Calculated properties

transition-state theory on optB88-vdW//r²SCAN+rVV10 gives the reaction O-H* + Ru(PhEt)(Et-chd) → O-Ru(PhEt)(Et-chd·H)* (Ru(PhEt)(Et-chd) = (1-ethyl-1,4-cyclohexadiene)(ethylbenzene)ruthenium) at a full inhibitor layer of acetic acid (bound by AcOH + OH* → C2H3O2* + H2O; 0.7 per nm²) on methylated amorphous SiO2 (a model of SiOCH), with 2.8 Si-CH3 and 1.4 OH per nm² (1.45 nm² cell, gas at 10 Pa) (remark: not checked against measurements; crowded by its periodic images; one patch of a glass that a learned potential made; the slab may have a lower form; with estimated vibrations) an activation energy of the reaction from the adsorbed state, from the local Arrhenius slope at 250 °C of 1.80 eV, a log k (base 10, k in s⁻¹) for the surface reaction from the adsorbed state at 250 °C of -4.7 and a log10 of the site-normalised forward rate (s⁻¹) at 250 °C, reverse step neglected of -10.4.